First-principles data

At the DFT (r2SCAN) level, the (010) face of CaMgAuIn intermetallic (Cmc21, orthorhombic) (5.2 Å thin film) shows an average nearest-neighbor distance of 2.813 Å, a slab thickness between the outermost nuclei of 3.925 Å and a minimum interatomic distance of 2.721 Å.
At the DFT (r2SCAN) level, the (101) face of copper sulfate (P-42c, tetragonal) (3.9 Å thin film) shows an E_vac − E_VBM of 7.5 eV.